Simulation summary

Compound & Symmetry & System & Functional & Remark & Result \\
\hline
formation of the TiCl⁺/I⁻ ion pair in electron collisions with free TiClI molecules & - & - & PBE0-D3(BJ)//ωB97X-D3(BJ) & not checked against measurements & reaction threshold energy from thermochemistry at 0 K 7.65 eV \\
4H-SiC & P6_3mc & C-O pair (CSi–OC), charge-state-specific ground-state geometry & r²SCAN & not checked against measurements & defect relaxation volume in charge state +1 at EF = E_VBM -7.9 Å^3; defect relaxation volume in charge state +1 at EF = E_CBM -7.5 Å^3; strain derivative of the defect formation energy, dE_f/dε, for biaxial tension in the (001) plane, q = +1, EF at the VBM 92 meV/%; minimum ∂E_form/∂ε over orientations, uniaxial tension along [100] with lateral relaxation, charge state +1, Fermi level at Ev -24 meV/%; formation energy change per unit tensile strain under [100] uniaxial stress, highest value over orientations, q = +1, EF at the valence band maximum 158 meV/% \\
gaseous TaF4Cl & - & name: chlorotetrafluorotantalum & PBE0-D3(BJ)//ωB97X-D3(BJ) & not checked against measurements & VIE 12.87 eV; IE_ad 11.29 eV; VEA 0.88 eV; adiabatic electron affinity Eea 1.40 eV; vertical detachment energy (VDE) of the anion 2.15 eV \\
AuAl2 & Fm-3m & C bound to the Au vacancy & PBEsol on rescaled r2SCAN geometries & not checked against measurements & log10 of the vacancy concentration per host atom required to trap 50% of the C at 100 °C -35.6; log10 of the vacancy concentration per host atom required to trap 50% of the C at 400 °C -20.5; log10 of the vacancy concentration per host atom required to trap 50% of the C at 800 °C -13.5 \\
interstitial H near the interface of amorphous SiO2 on amorphous InGaZnO4 (model 2) & - & 4.0 Å into the amorphous SiO2 from interface 2, bonded to 1 O at charge +1, bonded to 1 Si at charge -1 & HSE & one site in one model; a metastable level; this method missed its lab check; includes rebonding & vertical CTL (-1 → 0) referenced to the VBM of a-InGaZnO4 0.25 eV; E_rel (q: -1 → 0, after the vertical transition) 2.28 eV; mass-weighted distortion ΔQ (0/-1) 9.9 amu^½ Å \\
CH3-Si(111) (every atop Si site bearing one CH3) & - & etch step (*Si)3Si(CH3) + H2O(g) → (*Si)2Si(CH3)(OH) + *SiH (H2O breaking the Si-Si back bond), 1.15 nm² supercell & r2SCAN+rVV10 & this method missed its lab check on barriers & ΔE‡ relative to the adsorbed reactants 2.69 eV; barrier height relative to the separated reactants 2.56 eV; back-reaction barrier 1.83 eV; overall energy barrier (largest rise from any state to a later one) 2.69 eV \\
single layer of SnS-type GeS & - & -2% armchair strain, transverse lattice parameter fixed, optimized from a polar starting geometry & DFT-LDA & not checked against measurements & VBM relative to the vacuum level above -4.537 eV; E_CBM − E_vac (top side) -3.443 eV \\
W(110) (bare) against a-Si3N4 terminated by NH2 at 4.3 per nm² and NH at 4.3 per nm² & - & initial uptake of HfI4 with no inhibitor, 10 Pa precursor partial pressure & transition-state theory on r2SCAN+rVV10 (no better than guessing on published processes) & this method missed its lab check on sticking probabilities; first steps on ideal surfaces, not a film's selectivity; one patch of a glass that a learned potential made; the slab has a lower form; this approach missed its lab check on selectivity; uptake on Si3N4 may be too high; uptake on W(110) may be too high & log10(R_W(110)/R_Si3N4) for uptake at 150 °C 0.0; log10(R_W(110)/R_Si3N4) for uptake at 250 °C 0.0; log10(R_W(110)/R_Si3N4) for uptake at 350 °C 0.0 \\
interstitial H2O (molecular or as 2 OH) in a-In-Ga-Zn-O with In:Ga:Zn = 4:2:3 & - & at a site beside a void where it rests at charge 0 as two hydroxyls, with O bonded to Zn at 1.93 Å, Ga at 1.96 Å, and O bonded to Ga at 1.92 Å, Zn at 1.97 Å, In at 2.44 Å & HSE & a learned potential made the glass; not checked against measurements, and a related check on crystals missed; one site in one model & total energy of the two-hydroxyl configuration minus that of the molecular configuration -0.84 eV \\
amorphous HfO2 with one added Co atom & - & charge state +2, EF at midgap, averaged over the lowest-energy site of each cell & r2SCAN+rVV10 on r2SCAN geometries & not checked against measurements; a learned potential made the glass & solution energy relative to bulk Co 0.66 eV; solution energy with a gas-phase Co atom as reference -4.24 eV \\
AlMe3 adsorbed on fluorinated bixbyite In2O3(111), with 3.4 bridging F per nm² & - & molecular adsorption, coverage 0.56 nm⁻² & RPA+rSE@PBEsol//r2SCAN+rVV10 & not checked against measurements; counts from the monomer, though the vapour can be largely dimers; at best metastable, as a reacted form is lower in r2SCAN+rVV10 & adsorption energy (negative if bound) -1.85 eV \\
Ti-substituted Pca2₁ Hf0.5Zr0.5O2, 6.25% of cation sites & - & (111) film, -3% biaxial strain, Hf15Zr15Ti2O64 SQS cell, homogeneous polarization switching with polar and spacer layers interchanged & r2SCAN+rVV10 & not checked against measurements & activation barrier for ferroelectric switching 31.3 meV per formula unit; total energy change on polarization reversal with the dopant configuration frozen -0.4 meV per formula unit; spontaneous polarization Ps (half the switched charge along c) 60.8 μC/cm2; projection of the spontaneous electric polarisation onto the film normal 36.7 μC/cm2 \\